crystal & symmetry & functional & result \\
\hline
TlBeCrTe$_{3}$ & P2$_{1}$/m, monoclinic & r2SCAN+rVV10 & E$_{hull}$ 58 meV atom⁻¹; E$_{coh}$ per atom 3.30 eV/atom; density 6.53 g/cm^3; formation energy with SOC -0.355 eV/atom \\
BaNiGe & C2/m & r2SCAN & R at λ = 450 nm 38 %; R at λ = 550 nm 38 %; R at λ = 633 nm 45 %; R at λ = 650 nm 46 % \\
RhPt$_{4}$ & R-3m, rhombohedral & r2SCAN & elastic tensor component C$_{11}$ 398 GPa; elastic tensor component C$_{12}$ 210 GPa; elastic tensor component C$_{13}$ 184 GPa; elastic tensor component C$_{33}$ 376 GPa; elastic tensor component C$_{44}$ 59.5 GPa; elastic tensor component C$_{14}$ -15.3 GPa \\
Sr$_{4}$Mg$_{3}$Al$_{5}$ & P6$_{3}$/mmc, hexagonal & r2SCAN & real part of the dielectric function at 633 nm -9.5; imaginary relative permittivity (2nk) at 633 nm 20 \\
LaY3Mg2 & P4/mmm & r2SCAN & cell volume per atom 30 Å³ per atom \\
CeNi2Al5 & Immm & r2SCAN & elastic tensor component C$_{44}$ 59.7 GPa; elastic tensor component C$_{55}$ 74.2 GPa; elastic tensor component C$_{66}$ 91.8 GPa \\
Ta$_{2}$NbC$_{3}$ & Immm, orthorhombic & r2SCAN & unscreened free-electron (Drude) plasma energy 7.52 eV; minimum unscreened ħω_p over polarizations 7.08 eV; position of the lowest plasmon resonance 18.27 eV; −Re(ε)/Im(ε) at a wavelength of 633 nm 0.75; percentage of solar radiation absorbed by an opaque slab 33 %; visible light transmittance of a 10 nm film 45 % \\
Mg$_{4}$Au$_{3}$ & R-3m, rhombohedral & r2SCAN & C$_{abs}$/V of a small sphere in water (400–700 nm) 13 μm²/μm³; C$_{abs}$/V of a small sphere in water (700–1350 nm) 3.0 μm²/μm³ \\
CaMnF$_{4}$ & I4/mcm, tetragonal & HSE06 & max. abs. magnetic moment per Mn atom (within atomic spheres) 4.30 Bohr magnetons \\
CsAgAu$_{2}$Se$_{2}$ & C2/m, monoclinic & r2SCAN+rVV10 & cell volume per atom 30 Å³ per atom \\
V$_{2}$O$_{4}$F & Cc, monoclinic & HSE06 & theoretical band-gap energy 2.8 eV \\
LaYBi & P4/nmm, tetragonal & r2SCAN+rVV10 & logarithmic derivative of the magnetic moment with respect to volume 1.19; hydrostatic bulk modulus 55.7 GPa \\